DFT results

An interstitial H atom (H<sub>i</sub>) in tetragonal Dy<sub>5</sub>Pd<sub>2</sub>Al intermetallic (space group I4/mcm, tetragonal) was studied in r2SCAN (remark: 4f moments left out), where its H binding energy (one added atom) equals 1.22 eV, its ΔV on adding one H atom equals 0.2 Å³ and its change in total magnetization of the cell upon insertion of one H atom equals -1.4 μ_B.